First-principles data

Task: estimate the SevenNet-l3i5 (machine-learned potential) result for VPd3Ni2Si2Ge [#6] (remark: doubtful: the cell and its end members may not have kept one structure).
Answer: energy of mixing from VPd3Ni2Si3 and VPd3Ni2Ge3 in the Amm2 structure -20.59 meV/atom